First-principles data

Q: What does r²SCAN+rVV10//rev-vdW-DF2 give for the reaction CCCHO* → CHCC* + O* on Rh(100) (remark: not checked against measurements)?
A: The reaction energy at infinite separation of the adsorbed species is 0.46 eV.

Q: What does rev-vdW-DF2 give for the NH₃* → NH₂* + H* step on iridium(111) carrying 2.5 preadsorbed N,N'-dimethylacetamidinate (Me-amd) ligands per nm² (1.61 nm² cell, Me-amd: N,N'-dimethylacetamidinate) (remark: not checked against measurements)?
A: The reaction energy at infinite separation of the adsorbed species is 0.17 eV.